Crystal & Symmetry & Theory & Result \\
\hline
triclinic Co2NiIr2 & P-1, #2 & r2SCAN & partial DOS of Co 3d states at E_F per eV and Co atom 0.92; partial DOS of Ni 3d states at E_F per eV and Ni atom 0.86; partial DOS of Ir 5d states at E_F per eV and Ir atom 0.87 \\
Y3Al3Ge2 & Cmcm & r2SCAN & partial DOS of Y 4d states at E_F per eV and Y atom 0.66; partial DOS of Al 3p states at E_F per eV and Al atom 0.22; partial DOS of Ge 4s states at E_F per eV and Ge atom 0.024; partial DOS of Ge 4p states at E_F per eV and Ge atom 0.12 \\
monoclinic Ag8In2Al & C2/m, #12 & r2SCAN & partial DOS of Ag 4d states at E_F per eV and Ag atom 0.045; partial DOS of In 5s states at E_F per eV and In atom 0.072; partial DOS of In 5p states at E_F per eV and In atom 0.51; partial DOS of Al 3p states at E_F per eV and Al atom 0.50 \\
Ta2WMo3 & Cmmm & r2SCAN & partial DOS of Ta 5d states at E_F per eV and Ta atom 0.29; partial DOS of W 5d states at E_F per eV and W atom 0.24; partial DOS of Mo 4d states at E_F per eV and Mo atom 0.46 \\
tetragonal CaPdPtGe2 & P4/nmm, #129 & r2SCAN & partial DOS of Ca 3d states at E_F per eV and Ca atom 0.35; partial DOS of Pd 4d states at E_F per eV and Pd atom 0.33; partial DOS of Pt 5d states at E_F per eV and Pt atom 0.25; partial DOS of Ge 4s states at E_F per eV and Ge atom 0.056; partial DOS of Ge 4p states at E_F per eV and Ge atom 0.46 \\
HfTi2C3 & P-3m1 & r2SCAN & partial DOS of Hf 5d states at E_F per eV and Hf atom 0.079; partial DOS of Ti 3d states at E_F per eV and Ti atom 0.13; partial DOS of C 2p states at E_F per eV and C atom 0.14 \\
tetragonal Nb4Ru5Al & P4/mmm, #123 & r2SCAN & partial DOS of Nb 4d states at E_F per eV and Nb atom 0.88; partial DOS of Ru 4d states at E_F per eV and Ru atom 0.53; partial DOS of Al 3p states at E_F per eV and Al atom 0.13 \\
monoclinic Ba2In2Sn & C2/m, #12 & r2SCAN & partial DOS of Ba 5d states at E_F per eV and Ba atom 0.40; partial DOS of In 5s states at E_F per eV and In atom 0.025; partial DOS of In 5p states at E_F per eV and In atom 0.41; partial DOS of Sn 5s states at E_F per eV and Sn atom 0.014; partial DOS of Sn 5p states at E_F per eV and Sn atom 0.19 \\